First-principles data

Task: estimate the r2SCAN+rVV10 result for Ge1 Te1 Y1 in P-3m1.
Answer: cell volume per atom 28.7 Å³ per atom

Q: What does r²SCAN give for C7 Y4 in P21/c?
A: The cell volume per atom is 14.5 Å³ per atom.

Q: What does r2SCAN+rVV10 give for K2 S1 Se3 Zn1 Zr1 in Cm?
A: The cell volume per atom is 25.3 Å³ per atom.

Task: estimate the r2SCAN+rVV10 result for S2 Zr1 in C2/m.
Answer: cell volume per atom 24.3 Å³ per atom